DFT results

With r2SCAN meta-GGA, we obtain for monoclinic cadmium pyrovanadate (C2/m) a formation energy of -2.17 eV per atom.
With r2SCAN+rVV10, we obtain for orthorhombic Rb3Mg3CH3Br8 (Ama2) a formation energy of -1.42 eV per atom.
With r2SCAN meta-GGA, we obtain for Sc2Ta3Ge4 (Pnma) a formation energy of -0.69 eV per atom.
Calculations on CaHg2Cd2O4(OH)Cl (P63mc) with HSE06+D3 yield a formation energy of -1.23 eV per atom.